Task: estimate the GFN1-xTB (tight binding) result for orthorhombic B3NP2 in Cmcm (remark: doubtful: the cell and its end members may not have kept one structure).
Answer: formation energy referenced to the P63/mmc phases of BN and BP 90.03 meV atom⁻¹